| compound | space group | system | theory | remark | workfunction [eV] |
|---|---|---|---|---|---|
| LiSnBr₃ | - | neutral Li vacancy defect in a sheet, 20 atoms per supercell | LDA | doubtful | 6.10 |
| Co₂NiAl₃(11-20) surface | No. 156 | thickness t = 4.0 Å | GGA-PBEsol | - | 4.27 |